Simulation summary

formula & symmetry & theory & Mn–Se nearest-neighbor distance [angstrom] & Sc–Se nearest-neighbor distance [angstrom] & Ag–Se nearest-neighbor distance [angstrom] \\
\hline
Ag$_3$MnSc$_3$Se$_8$ & R$\bar{3}$m & r2SCAN meta-GGA & 2.56 & 2.69 & 2.86 \\